Crystal	System	Functional	Remark	net growth per cycle (GPC) of Ni at 100 °C [atoms/nm²]
thermal Ni ALD on Ni(111) with Cp2Ni dosed before HCHO	doses: 10 Pa for 2 s then 100 Pa for 10 s, with 5 s purges	a mean-field microkinetic model on RPBE//rev-vdW-DF2 (worse than guessing on published processes)	this model missed its lab check; the model has no sink for the precursor's carbon, so any that stays limits growth; no growth of Ni, with solid C favoured; that may be false, as this functional puts deposition too far uphill	0.00